{"formula": "CdPbSe4Sn2", "sg": "Cmme, orthorhombic", "xc": "PBEsol", "theoretical density [g/cm^3]": 6.992, "average nearest-neighbour interatomic distance [Å]": 2.895, "a [Å]": 8.387, "b lattice parameter [Å]": 11.76, "cell length c [Å]": 8.406}
{"formula": "Au2GeP4Sn", "sg": "I-42m, tetragonal", "xc": "r²SCAN", "theoretical density [g/cm^3]": 6.721, "average nearest-neighbour interatomic distance [Å]": 2.393, "a [Å]": 5.447, "cell length c [Å]": 11.81, "average Au-site bond length (4 nearest neighbors) [Å]": 2.413}
{"formula": "BeSeTeZn", "sg": "P2221, orthorhombic", "xc": "HSE06", "theoretical density [g/cm^3]": 5.140, "average nearest-neighbour interatomic distance [Å]": 2.383}
{"formula": "CoIn3Sb3", "sg": "Fmm2, orthorhombic", "xc": "PBEsol", "theoretical density [g/cm^3]": 7.968, "average nearest-neighbour interatomic distance [Å]": 2.935, "a [Å]": 4.406, "b lattice parameter [Å]": 4.421, "cell length c [Å]": 32.90, "average Co-site bond length (12 nearest neighbors) [Å]": 2.835}
{"formula": "TaAs2PO10", "sg": "Fmmm", "case": "at 8 GPa", "xc": "r²SCAN", "theoretical density [g/cm^3]": 6.591, "average nearest-neighbour interatomic distance [Å]": 1.721, "average P-site bond length (6 nearest neighbors) [Å]": 1.671}
{"formula": "wurtzite HgSe", "xc": "r²SCAN", "theoretical density [g/cm^3]": 7.845, "average nearest-neighbour interatomic distance [Å]": 2.676, "a [Å]": 4.372, "cell length c [Å]": 7.150, "shortest interatomic distance involving Hg [Å]": 2.676, "lab value": "HgSe (F-43m): density = 8.245 g/cm³ (298 K)"}
{"formula": "In3B3N4Sb2", "sg": "Amm2", "xc": "r2SCAN+D3(BJ)", "theoretical density [g/cm^3]": 5.065, "average nearest-neighbour interatomic distance [Å]": 1.761, "a [Å]": 6.126, "b lattice parameter [Å]": 2.951, "cell length c [Å]": 24.54, "average distance from the Sb site to the atoms in its nearest-neighbour shell [Å]": 2.759}
{"formula": "Pd3Al", "sg": "Fm-3m", "xc": "r²SCAN", "theoretical density [g/cm^3]": 9.819, "average nearest-neighbour interatomic distance [Å]": 2.669, "a [Å]": 6.164, "shortest interatomic distance involving Pd [Å]": 2.669}